{"compound": "InBi3O6", "space_group": "R-3", "system": "without spin polarization", "method": "r²SCANh", "volume [Å³ per atom]": 16.5}
{"compound": "Sc6TeO12", "space_group": "R-3", "method": "HSE06", "computed least direct gap [eV]": 5.41, "computed band gap with spin-orbit coupling [eV]": 5.41}